Simulation summary

* cubic O3SrTi (Pm-3m), neutral titanium-on-strontium antisite defect (Ti_Sr), 40-atom cell: PBE+U total spin magnetic moment of the cell 2 μ_B, maximum local spin moment 1.798 μ_B
* ordered In0.5Ga0.5N (Cm), substitutional germanium impurity at the gallium site (Ge_Ga) (site 2 of 3), 1 in 9: r²SCAN length of lattice vector a 12.51 Å, unit cell dimension b 3.350 Å, c-axis lattice parameter 7.960 Å, average distance from the dopant site to its 4 nearest neighbors 1.918 Å, atomic volume change ΔΩ/Ω_0 0.563 %
* O4ScTa (Cmmm), (100) surface, 10.1 Å film: PBE E_vac − E_CBM 6.06 eV
* NiSb2 (Pnnm), (010) surface, 15.7 Å film: LDA density of electronic states g(E) within roughly 0.2 eV on either side of the Fermi level 0.492 states/eV per atom
* CuPt-ordered GaAs0.5Sb0.5 (R3m), substitutional silicon impurity at the arsenic site (Si_As), 1 in 7: PBE length of lattice vector a 4.209 Å, c-axis lattice parameter 20.87 Å, average distance from the dopant site to its 4 nearest neighbors 2.448 Å, atomic volume change ΔΩ/Ω_0 -0.676 %
* Mo2Se6W (Cm), freestanding sheet, 1 layer: PBE+D3(BJ) cleaving energy 0.55 J/m^2
* ordered PdTeSe0.5S0.5 (P3m1): r2SCAN+D3(BJ) density of electronic states g(E) within roughly 0.4 eV on either side of the Fermi level 0.437 states/eV per atom
* Ir2Co (Immm): PBE density of electronic states g(E) within roughly 0.2 eV on either side of the Fermi level 1.113 states/eV per atom, average v_F 4.078 10⁵ m/s, spin polarization around the Fermi energy -5.29 %, maximum local spin moment 0.787 μ_B
* Ge3Si3N8 (P-6), neutral Ge-on-Si antisite, 28-atom cell, from the pure elements: PBEsol E_form 2.52 eV
* Mn2Sb (P4/nmm), (100) surface, 3.9 Å film: PBE (remark: not the ground state) density of electronic states g(E) within roughly 0.2 eV on either side of the Fermi level 0.897 states/eV per atom, spin polarization around the Fermi energy -16.57 %, maximum local spin moment 3.707 μ_B
* ordered LiTa0.5Nb0.5O3 (R3), substitutional molybdenum impurity at the tantalum site (Mo_Ta), 1 in 4: WC total spin magnetic moment of the cell 0.994 μ_B, maximum local spin moment 0.570 μ_B
* CdGa2GeN4 (I-4), neutral gallium-on-germanium antisite defect (Ga_Ge), 32-atom cell: PBEsol (remark: doubtful) total spin magnetic moment of the cell 0.235 μ_B, maximum local spin moment 0.023 μ_B
* ordered CaI0.25Br1.75 (Cm): PET-OMat-S (machine-learned potential) E_f -2.12 eV per atom
* ordered Mg0.5Zn0.5Se, (11-20)-oriented film, about 8 Å thick: optB88-vdW E_vac − E_CBM 3.78 eV
* GeHfN8Si4 (Pm): mBJ CBM effective mass 0.74 m0
* TiO2-II (Pbcn), neutral H interstitial, 24-atom cell: PBE maximum host-atom displacement 0.259 Å